compound; space group; theory; direct optical absorption onset E_onset at 1 μm⁻¹ [eV]; calculated onset energy in excess of the band gap Eg [eV]; direct optical absorption onset E_onset at 10 μm⁻¹ [eV]; direct absorption coefficient at 589 nm [per μm]; ideal PCE at 0.5 μm absorber thickness (direct transitions only) [%]
KTl2Sc3F12; #166; r²SCAN shifted to the HSE06 gap; 7.11; 0.50; 7.21; 0.00; 0.0
HSO3F; P212121; r²SCAN+rVV10 shifted to the HSE06 gap; 9.18; 0.79; 10.23; 0.00; 0.0
HfGeCl6; #163; r²SCAN+rVV10 shifted to the HSE06 gap; 4.32; 0.03; 4.33; 0.00; 0.0
yttrium zirconate; #12; r²SCAN shifted to the HSE06 gap; 6.48; 0.50; 6.79; 0.00; 0.0
RbSnF3; #59; r²SCAN+rVV10 shifted to the HSE06 gap; 4.72; 0.18; 4.74; 0.00; 0.0
C11H14CuN4O7; P-1; r²SCAN+rVV10 shifted to the HSE06 gap; 3.90; 0.22; 4.78; 0.00; 0.1
C8H32N4O16P4; P-1; r²SCAN+rVV10 shifted to the HSE06 gap; 7.92; 0.45; 8.81; 0.00; 0.0
CrOF; #14; r²SCAN+U shifted to the HSE06 gap; 4.08; 0.05; 4.66; 0.00; 0.0